crystal	symmetry	theory	result
Mg2MnO4	Cmmm	r2SCAN+U	elastic constant (C44) 102 GPa; elastic constant (C55) 77.3 GPa; elastic constant (C66) 91.3 GPa
LiLa4Cd3	I4/mmm	r2SCAN meta-GGA	mean Bader basin volume (Li) 4.3 Å³; mean Bader basin volume (La) 30.7 Å³; mean Bader basin volume (Cd) 38.3 Å³
Ba2HoTaO6	Fm-3m	r2SCAN meta-GGA	mean Bader basin volume (Ba) 22.9 Å³; mean Bader basin volume (Ho) 12.4 Å³; mean Bader basin volume (Ta) 8.8 Å³; mean Bader basin volume (O) 13.9 Å³
Co(CH4N2S)2(SCN)2	P-1	r2SCAN+rVV10	hole mass (at 9° from a) 2.5 m_e; hole mass (at 11° from the normal to the ab plane) 6.0 m_e; hole mass (at 12° from the normal to the ac plane) 25 m_e
Y2Ge2O7	C2/m	r2SCAN meta-GGA	mean electron mass 0.47 m_e
Ca2Ni3RhGa4	P-4m2	r2SCAN meta-GGA	resistivity times mean free path along worst axis 21.2 ×10⁻¹⁶ Ω m²
Cu6WSiS8	P63mc	r2SCAN meta-GGA	electrons per atom (filled shells, Cu 3d) 9.7; band centre from the valence band top (filled shells, Cu 3d) -2.21 eV; electrons per atom (filled shells, W 5d) 4.9; electrons per atom (filled shells, Si 3p) 2.2; electrons per atom (filled shells, S 3p) 4.7; band centre from the valence band top (filled shells, S 3p) -4.10 eV
Pb2Sb2O7	Fd-3m	r2SCAN meta-GGA	electrons per atom (filled shells, Pb 6s) 1.9; band centre from the Fermi level (filled shells, Pb 6s) -6.12 eV; electrons per atom (filled shells, Pb 6p) 0.9; band centre from the Fermi level (filled shells, Pb 6p) -4.32 eV; electrons per atom (filled shells, Sb 5s) 0.8; band centre from the Fermi level (filled shells, Sb 5s) -10.40 eV
Cr3Ni	Pm-3n	r2SCAN meta-GGA	volume 12.2 Å³/atom
GaPSe3S	P1	r2SCAN+rVV10	shear modulus 17.4 GPa; Young's modulus 42.8 GPa; Poisson ratio 0.23; density 4.11 g/cm³; hydrostatic bulk modulus 25.1 GPa; universal anisotropy index 2.7
LiInI4	P21/c	r2SCAN+rVV10 shifted to the HSE06 gap	onset of direct absorption at 1 per μm 3.23 eV; calculated onset above band gap 0.04 eV; onset of direct absorption at 10 per μm 3.64 eV; direct absorption at 589 nm 0.00 per μm; efficiency of an ideal solar cell 0.5 μm thick by direct absorption 2.6 %
BaGa2H2	P-3m1	r2SCAN meta-GGA	permittivity at 633 nm (ε1) 7.8; permittivity at 633 nm (ε2) 9.9
BaPd8P2	C2/m	r2SCAN meta-GGA	mean Bader charge (Ba) 1.29 e; mean Bader charge (Pd) -0.15 e; mean Bader charge (P) -0.03 e
Mg2Ge	P-62m	r2SCAN meta-GGA	mean interband ε2 from 800 to 2500 nm 7.4
Nb6GeSb	Pm-3	r2SCAN meta-GGA	bulk modulus 182 GPa
Sc2PdZn	Fm-3m	r2SCAN meta-GGA	interband ε2 (0.5 eV) 88; interband ε2 (0.75 eV) 19; interband ε2 (1 eV) 8.0; interband ε2 (1.25 eV) 5.5; interband ε2 (1.5 eV) 6.8; interband ε2 (2 eV) 5.8
Ni3PoO6	R3	r2SCAN+U	electrons per atom (filled shells, Ni 3d) 8.2; band centre from the valence band top (filled shells, Ni 3d) -2.68 eV; electrons per atom (filled shells, Po 6p) 1.4; band centre from the valence band top (filled shells, Po 6p) -5.48 eV; electrons per atom (filled shells, O 2p) 5.1; band centre from the valence band top (filled shells, O 2p) -3.10 eV
Ba2Pd2Al	Fdd2	r2SCAN meta-GGA	volume 27.3 Å³/atom
Zr3Ru3Ge2B	P-62m	r2SCAN meta-GGA	interband ε2 (0.5 eV) 17; interband ε2 (0.75 eV) 27; interband ε2 (1 eV) 18; interband ε2 (1.25 eV) 25; interband ε2 (1.5 eV) 26; interband ε2 (2 eV) 30
SrMg2Sn2O7	I4/mmm	r2SCAN meta-GGA	elastic constant (C11) 304 GPa; elastic constant (C12) 107 GPa; elastic constant (C13) 88.3 GPa; elastic constant (C33) 247 GPa; elastic constant (C44) 83.9 GPa; elastic constant (C66) 103 GPa
BaPdAgSb2	P4/nmm	r2SCAN+rVV10	states at Fermi level with spin-orbit coupling 0.31 per eV per atom
TaRuCu2	I4/mmm	r2SCAN meta-GGA	mean Bader basin volume (Ta) 13.1 Å³; mean Bader basin volume (Ru) 16.7 Å³; mean Bader basin volume (Cu) 12.2 Å³
Hf2WB6	P6/mmm	r2SCAN meta-GGA	magnetisation 0.065 T; spin polarisation at Fermi level -6 %
LaPdIn	P-62m	r2SCAN meta-GGA	calculated band gap 0.00 eV